Computed values

With HSE06 hybrid DFT, we obtain for CdBeO2 (Pmn21) a calculated minimum direct band gap of 2.837 eV.
Calculations on ZnPb3Se4 (P4/mmm) with HSE06 hybrid DFT yield an atomic volume of 27.4 Å³ per atom.
With DFT (PBEsol), we obtain for Au3VS2Te2 (Cmm2) (remark: without LO-TO splitting) a highest phonon wavenumber at q = 0 (without LO–TO splitting) of 384 cm^-1.
Calculations on Ag2RuZr (I4/mmm) with SevenNet-l3i5 (machine-learned potential) yield a bulk modulus B of 132 GPa.
With DFT (PBEsol), we obtain for Ba2CaRuO6 (I4/m) (remark: not the ground state) a net magnetic moment μ of 0.19 μ_B/atom.
With vdW-DF3-opt1, we obtain for Zn2CuZr (F-43m) (same cell size and shape as ZrAuZn2) a density of states within about 0.2 eV of the Fermi energy of 0.392 states/eV per atom and a Fermi-surface average of vF of 6.049 10⁵ m/s.
Calculations on CoW (P4/mmm) with r2SCAN+rVV10 yield a calculated electronic band gap of 0.00 eV.
With HSEsol, we obtain for GaNi2Pd (P4/mmm) (biaxially strained by +1.6% in the (110) plane) an atomic volume of 12.7 Å³ per atom.